Simulation summary

According to r2SCAN with semicore states, an O atom (bonded to 2 Ga and 1 Zn at 1.86 to 2.00 Å) in amorphous InGaZnO4 of low density (5.24 g/cm³) (defect-free, quenched sample 2) (remark: such values missed their lab check; a learned potential made the glass) has a quadrupole coupling C_Q of ¹⁷O of -2.22 MHz.